Simulation summary

We ran DFT-HSE06 on N on O's site near the interface of amorphous Al2O3 on amorphous InGa3Zn2O8 (2.5 Å into the amorphous InGa3Zn2O8 from interface 1, at a site bonded to 2 Ga + 2 Zn) (remark: one site in one model; a metastable level; the glass itself may hold the carrier; includes a wider rearrangement of the stack; not converged with the cell's size; an unsure charge correction; this method missed its lab check) and found that its Fermi level above the amorphous Al₂O₃ VBM at which charge states +4 and +3 have equal formation energy is 2.14 eV, its separation between the amorphous Al₂O₃ conduction-band edge and the +4/+3 trap level, E_C − E_t is 3.29 eV, its Fermi level above the amorphous InGa₃Zn₂O₈ VBM at which charge states +3 and +2 have equal formation energy is 1.98 eV, its separation between the amorphous InGa₃Zn₂O₈ conduction-band edge and the +3/+2 trap level, E_C − E_t is 0.88 eV, its Fermi level above the amorphous Al₂O₃ VBM at which charge states +3 and +2 have equal formation energy is 1.74 eV and its separation between the amorphous Al₂O₃ conduction-band edge and the +3/+2 trap level, E_C − E_t is 3.70 eV.
We ran HISS on vacant O site near the boundary between non-crystalline Al₂O₃ and non-crystalline SiO₂ (5.2 Å deep in a-Al₂O₃, measured from interface 1) (remark: one site in one model; the glass itself may hold the carrier; the same calculation in HSE06 missed its lab check) and found that its Fermi level above the amorphous Al₂O₃ VBM at which charge states 0 and -2 have equal formation energy is 5.86 eV.
When a Ga vacancy near the Al₂O₃/In₀.₅Ga₀.₅As(001) (As-terminated) interface (8.3 Å into the In₀.₅Ga₀.₅As from interface 1, the upper As-terminated (001) face of In₀.₅Ga₀.₅As against Al₂O₃, site bonded to 4 As) is calculated with DFT-HSE06 (remark: one site in one model; one charge is only metastable; the defect moves or rebonds away from this site; not converged with the cell's size; this method missed its lab check), the Fermi level above the amorphous Al₂O₃ VBM at which charge states +1 and -3 have equal formation energy is 4.63 eV and the separation between the amorphous Al₂O₃ conduction-band edge and the +1/-3 trap level, E_C − E_t is 0.81 eV.